r²SCAN+rVV10 run on iridium ditelluride (P3̄m1) finished: exfoliation energy = 47.0 meV/Å², exfoliation energy without the dispersion term = 27.47 meV/Å²
r²SCAN+rVV10 run on PdCrTe₄ (P2/m) finished: exfoliation energy = 29.88 meV/Å²
r²SCAN+D4 run on niobium trisulfide (P2₁/m) finished: exfoliation energy = 17.4 meV/Å², exfoliation energy without the dispersion term = 4.29 meV/Å²
r²SCAN+D4 run on AsTeSe₂ (P1) finished: exfoliation energy = 11.9 meV/Å², depth of a free layer's highest filled level below the vacuum's = 5.697 eV, net moment of a free layer = 0 μB per nm², calculated excess of a free layer's least direct gap over its band gap = 0.00 eV, calculated excess of a free layer's band gap over the crystal's = 1.37 eV
r²SCAN+rVV10 run on InS₂ (C2/m) finished: exfoliation energy = 17.0 meV/Å², exfoliation energy without the dispersion term = 2.83 meV/Å²
r²SCAN+rVV10 run on Bi₂MgTe₄ (R3̄m) finished: exfoliation energy = 18.8 meV/Å², exfoliation energy without the dispersion term = 4.47 meV/Å²
r²SCAN+rVV10 run on gallium(III) sulfide (R3̄m) finished: exfoliation energy = 18.2 meV/Å²
r²SCAN+D4 run on VSCl (Pmmn) finished: exfoliation energy = 12.9 meV/Å²